Simulation summary

(015)-oriented SmMg2Ga4 surface (Immm, no. 71)
functional: r2SCAN
electron work function: 3.92 eV

(0001)-oriented ordered In0.5Al0.5O surface (R-3m, no. 166)
functional: r2SCAN
specific surface energy: 0.56 J m⁻²

ScAsTe (Pnma, no. 62)
functional: r2SCAN
κL along a at 300 K (BTE, r2SCAN): 4.34 W m-1 K-1
lattice thermal conductivity along the b axis at 300 K (BTE, r2SCAN): 5.76 W m-1 K-1
phonon thermal conductivity along the c axis at 300 K from r2SCAN Boltzmann transport calculations: 3.39 W m-1 K-1
Λ at κ_cum/κL = 0.5 (r2SCAN phonon BTE, 300 K): 27.4 nm
directionally averaged lattice thermal conductivity κl at 300 K for a monoisotopic composition (Peierls–Boltzmann equation, r2SCAN): 4.55 W m-1 K-1
four-phonon scattering fraction for heat-carrying modes at 300 K from the Boltzmann transport equation with r2SCAN: 4.1 %

LiHfS2 (R3m)
functional: r2SCAN
transport spin polarization (negative if minority spins dominate): 0.00 %
smallest principal plasma frequency: 1.12 eV
largest principal value of the plasma frequency tensor: 5.18 eV
product of bulk resistivity and electron mean free path: 17.2 10⁻¹⁶ Ω m²
best-axis resistivity scaling figure of merit ρ0 × λ: 11.8 10⁻¹⁶ Ω m²
worst-axis ρλ product: 215.4 10⁻¹⁶ Ω m²

ScPtP (Pnma), (210) surface
functional: r2SCAN
specific surface energy: 0.98 J m⁻²

Ta2W5 (I4/mmm, no. 139), spin-orbit: if heavy
functional: the Boltzmann equation for a metal (on r²SCAN's electron-phonon coupling, with PBEsol's spin-orbit correction)
phonon-limited electrical resistivity at 300 K: 4.29 uOhm cm
r2SCAN electron-phonon resistivity at 300 K in the lowest-resistivity direction, including any SOC correction: 3.97 uOhm cm
maximum-to-minimum directional resistivity ratio from r2SCAN with any spin-orbit coupling correction: 1.28
electron MFP at 300 K (r²SCAN, incl. SOC correction if any): 28.6 nm
Drude relaxation time at 300 K (r2SCAN, with any spin-orbit correction): 29.8 fs
r2SCAN resistivity of a square wire of width 8 nm at 300 K, including any spin-orbit correction: 19.6 uOhm cm

CaYIn (P63/mmc, no. 194)
functional: r2SCAN
magnetic moment: 0.00 μB per atom

Ti3Cu2 (P4/nmm, no. 129), spin-orbit: if heavy
functional: r2SCAN
logarithmic moment ω_log of the Eliashberg spectral function at the r2SCAN level, after any spin-orbit correction: 16.1 meV
λ⟨ω²⟩ (r2SCAN, with any SOC correction): 146 meV²

W3Si4 (I4/mmm)
functional: r2SCAN
volume: 13.7 Å³ per atom

(001)-oriented MnFeCo2 surface (P4/mmm, no. 123)
functional: r2SCAN
specific surface energy: 2.65 J m⁻²

TiMo7 (P4/mmm, no. 123)
functional: r2SCAN
r2SCAN-calculated λ × mean-squared phonon energy: 182 meV²
logarithmic average phonon frequency ω_log in r2SCAN: 23.7 meV

Pd5Se8 (F-43m, no. 216)
functional: r²SCAN+rVV10
volume: 21.8 Å³ per atom

Cs2SnF6 (P-3m1)
functional: phonons at Γ and the response to a field (r²SCAN)
relative permittivity εr (static, AMSET input): 6.3
effective polar phonon energy: 24 meV

(10-10)-oriented θ-TaN surface (P-6m2, no. 187)
functional: r2SCAN
specific surface energy: 3.08 J m⁻²

CuSn2As3 (Cc), gap: HSE06, wavelength: 365, period: 100, width: 30, height: 150
functional: an index that was given by hand
remark: with an index that was given by hand
WGP ER (λ = 365 nm): 29.8 dB
wire-grid polarizer transmittance at 365 nm: 65 %
film RI at 365 nm: 2.57
imaginary part of the film's refractive index at 365 nm: 2.57

MnMo2S4 (C2/m, no. 12)
functional: time-dependent r²SCAN
TDDFT principal electron energy-loss peak position: 23.0 eV

(100)-oriented L12 TiCo3 surface (Pm-3m, no. 221)
functional: r2SCAN
specific surface energy: 2.45 J m⁻²

Sb3SeS3 (P-1, no. 2)
functional: r²SCAN+rVV10
ωp (E ∥ a): 4.15 eV
plasma frequency for light polarized along b: 1.56 eV
ωp,c: 0.95 eV
largest principal value of the plasma frequency tensor: 4.15 eV

MgPtF6 (Fm-3m)
functional: r²SCAN-L
derivative of the ¹⁹F shielding constant σ with respect to volumetric strain: 0.06 ppm per %
max. ¹⁹F chemical shielding span (σ33 − σ11): 195 ppm

Lu2CoGe2 (C2/m, no. 12)
functional: PBEsol
mean linear thermal expansion coefficient at 300 K (full QHA, PBEsol): 11.0 ppm/°C
fraction of the positive expansion contribution compensated by NTE modes (mode Grüneisen parameter γi < 0) at 300 K, calculated with PBEsol: 4 %

KBaSb (P-62m, no. 189)
functional: r²SCAN+rVV10
volume: 40.1 Å³ per atom

(01-15)-oriented Sc2Co3Cu surface (R-3m, no. 166)
functional: r2SCAN
electron work function: 3.89 eV

Mn2FeTaO6 (R3)
functional: r²SCAN+U
remark: without LO-TO splitting
maximum zone-center phonon frequency (no LO-TO splitting): 738 cm⁻¹

Zr2N (P-31m), (21-31) surface
functional: r2SCAN
electron work function: 3.49 eV

Ag2O3 (Fdd2, no. 43)
functional: r2SCAN
calculated energy band gap: 0.71 eV

KSmMo2O8 (I-4, no. 82)
functional: r2SCAN
calculated density: 5.02 g/cm3
E_compound − E_competing phases: 16 meV per atom

La3CuSiSe7 (P63, no. 173)
functional: Boltzmann equation in r²SCAN+rVV10
fraction of the phonon thermal conductivity carried by interband tunneling at 300 K (r2SCAN BTE): 8.39 %
ratio of largest to smallest principal lattice thermal conductivity at 300 K from the phonon Boltzmann equation at the r²SCAN level: 1.26
r2SCAN BTE phonon thermal conductivity κph in the direction of poorest heat conduction at 300 K: 1.73 W m-1 K-1
mean ratio of phonon line width to phonon frequency at 300 K (DFT-BTE, r2SCAN): 1.31 %
BTE-calculated mean phonon thermal conductivity κph at 300 K using the r²SCAN functional: 1.88 W m-1 K-1

Lu2AsTe (R-3m, no. 166)
functional: Eliashberg theory (on r²SCAN's linear response, with PBEsol's spin-orbit correction)
Sommerfeld coefficient γ (r2SCAN, SOC-corrected where applicable): 4.50 mJ/(mol K²)
anisotropic Migdal–Eliashberg critical temperature Tc (r²SCAN, SOC-corrected where applicable): 0.0 K
λ: 0.32
isotropic Migdal–Eliashberg critical temperature: 0.0 K
λ⟨ω²⟩ (r2SCAN, with any SOC correction): 63 meV²
logarithmic moment ω_log of the Eliashberg spectral function at the r2SCAN level, after any spin-orbit correction: 11.9 meV

Zn3MnS4 (P3m1, no. 156)
functional: r²SCAN+rVV10
calculated density: 3.98 g/cm3
E_compound − E_competing phases: 11 meV per atom
E_coh: 3.60 eV/atom

Ca2Ge3O8 (C2/m, no. 12)
functional: r2SCAN
modulus of rigidity (G): 64 GPa
elastic modulus: 168 GPa

SmGaSb2 (C2221), (151) surface
functional: r2SCAN
specific surface energy: 0.72 J m⁻²

(310)-oriented spinel ZnFe2O4 surface (Fd-3m, no. 227)
functional: r²SCAN+U
specific surface energy: 1.44 J m⁻²